orthorhombic TiPdAu2 (Pmmn, No. 59) by PET-OMat-S (machine-learned potential) => Hill shear modulus 49.11 GPa, isotropic Young's modulus in the Voigt–Reuss–Hill (VRH) scheme 133.5 GPa, VRH Poisson's ratio 0.359, polycrystalline longitudinal sound velocity 4.021 km/s, polycrystalline transverse sound velocity 1.884 km/s, elastic Debye temperature θD 248.3 K
Ta4WC5 (C2/m), (100) surface, 18.0 Å film by PBEsol => workfunction 4.35 eV